rocksalt HfC (100); r2SCAN+rVV10; vacuum work function: 4.23 eV; vs experiment: work function = 3.26 eV (single crystal, (100) face, cold field emission tip, from FN slope and energy distribution, field emission FN plot)
cubic SnO2 (Pa-3); HSE06 hybrid DFT; theoretical electronic band gap: 2.68 eV; vs experiment: SnO2 (P42/mnm): band gap = 3.5 eV (n-type electrode)
orthorhombic ScMoGe (101) (Pnma); r2SCAN meta-GGA; E_ads of H2O (r2SCAN): -0.98 eV; E_ads of NH3 (r2SCAN): -1.14 eV; H2O adsorption energy minus NH3 adsorption energy with the r2SCAN meta-GGA functional: 0.162 eV
MnTh4O4Se5 (C2/m); r2SCAN meta-GGA; density: 7.83 g/cm3; decomposition energy (negative if stable): 113 meV per atom; E_coh: 6.43 eV atom⁻¹
monoclinic BiGaSe3 (Pm); HSE06+D3; heat of formation: -0.51 eV atom⁻¹
orthorhombic Ba2Sn (Pnma); HSE06 hybrid DFT; theoretical direct gap Eg^dir: 0.36 eV; theoretical energy gap including spin-orbit interaction: 0.36 eV
tetragonal Fe3Co4Al (100) (P4/mmm); r2SCAN meta-GGA; E_ads of COOH (r2SCAN): -1.80 eV; E_ads of HCOO (r2SCAN): -2.07 eV; COOH adsorption energy minus HCOO adsorption energy with the r2SCAN meta-GGA functional: 0.275 eV
rhombohedral Sb3AsSe6 (01-15) (R3); r2SCAN meta-GGA; surface energy per unit area: 0.20 J/m2